Calculations on a film with its surfaces parallel to the (101) planes of Ga$_4$ScTa$_2$ (≈13-Å-thick layer with the outermost Ga substituted by Al, indices in the ordered crystal's lattice basis) with r2SCAN yield an electron work function of 4.63 eV.
With HSE06, we obtain for CNbSnV(11$\bar{2}$0) [P$\bar{6}$m2] (film 7.9 angstroms in thickness) an electron work function of 3.91 eV.
Calculations on a film with its surfaces parallel to the (110) planes of CuIrTi$_4$ (thickness ≈ 8 Å) with r2SCAN yield an electron work function of 4.11 eV.
Calculations on the (100) surface of MgPt5Ag2 [I4/mmm] (3.9 Å film) with vdW-DF3-opt1 yield an electron work function of 5.16 eV.
With HSE06, we obtain for CuNbPtRh(100) [I$\bar{4}$m2] (film 3.9 angstroms in thickness) an electron work function of 4.99 eV.
With PBEsol, we obtain for NdSbTe(001) [P4/nmm] (film 9.2 angstroms in thickness) an electron work function of 5.02 eV.
Calculations on Al$_2$CuRu(110) [Fm$\bar{3}$m] (film 4.2 angstroms in thickness) with BEEF-vdW yield an electron work function of 4.63 eV.
With PBEsol, we obtain for Ag$_2$GeTe$_3$(100) [Imm2] (film 8.9 angstroms in thickness) an electron work function of 4.88 eV.